transition-state theory on HSE06-D3(BJ)//r2SCAN+rVV10 run on amorphous Si3N4 with 4.3 NH2 and 4.3 NH per nm², reaction N-H* + MoCl5 → N-MoCl4* + HCl at a full inhibitor layer of 2,2,6,6-tetramethyl-3,5-heptanedione (enol) (bound by Hthd + NH2* → C11H19O2* + NH3; 1.7 per nm²), 1.16 nm² cell, gas at 10 Pa (remark: not checked against measurements; a higher saddle may lie on the way; from a constrained structure, not a true saddle; its edge-sharing tetrahedra may be unusually reactive; its electronic state is in doubt; one patch of a glass that a learned potential made; the by-product is still bonded; the slab has a lower form; with estimated vibrations) finished: log10 of the net rate per site in s⁻¹, ignoring competing reactions (250 °C) = -11.3, log10 of the net rate per site in s⁻¹, ignoring competing reactions (400 °C) = -9.2, log10 of the net rate per site in s⁻¹, ignoring competing reactions (550 °C) = -7.9
ωB97M-V/SMD//B3LYP-D4 with no outer waters and a literature proton hydration energy run on reaction [MoO2(OH)(H2O)3]⁺ ⇌ [MoO2(OH)2(H2O)] + H2O + H⁺ in aqueous solution (remark: this method missed its lab check; the method's mean absolute error on like measurements is 4.1 log units) finished: pKa at 25 °C = -6.9, standard Gibbs energy of reaction at 25 °C = -39.3 kJ/mol